First-principles data

LAK on r2SCAN geometries gives an O atom (bonded to 2 Ga and 1 Zn; 2.53 Å from the defect) at interstitial H (charge -1; as H on metal; nearest metals Ga at 1.7 Å, Zn at 1.7 Å, Zn at 2.8 Å, Ga at 3.1 Å and Zn at 3.2 Å) in InGaZnO4 with an amorphous structure (remark: such values missed their lab check; a learned potential made the glass; usually not the lowest form at this charge) a NQCC C_Q for ¹⁷O of 6.00 MHz.